compound  system  method  remark  result
aluminum vacancy located in the (112̄0) 180° domain wall of wurtzite-structure AlN  armchair inversion domain boundary, defect charge state -3, one defect per 107 Å² of wall area, wall kept planar as it moves  r2SCAN+rVV10  not checked against measurements; uncorrected for its images' field, which can attract the wall  barrier for the wall to step through the defect (easier direction) 1.259 eV; barrier for the wall to step through the defect (harder direction) 1.259 eV; highest overall climb for the wall to pass the defect (easier direction) 2.471 eV; highest overall climb for the wall to pass the defect (harder direction) 2.472 eV
Hf substituting for Zr at a (011)-oriented head-to-tail 90° domain wall in ferroelectric orthorhombic Hf₀.₅Zr₀.₅O₂ (Pca21)  a twin that exchanges b and c, by the operation (a,c,b), cations ordered in planes that alternate along a, charge 0, defect at (0.5, 0.5, 0) of the non-polar parent's cell, one defect per 75 Å² of wall, wall moving with oxygen staying in its cation tetrahedron  r2SCAN on r2SCAN+rVV10 geometries  not checked against measurements  barrier for the wall to step through the defect (easier direction) 0.034 eV; barrier for the wall to step through the defect (harder direction) 0.076 eV; highest overall climb for the wall to pass the defect (easier direction) 0.087 eV; highest overall climb for the wall to pass the defect (harder direction) 0.087 eV; barrier for the same area of wall without the defect 0.054 eV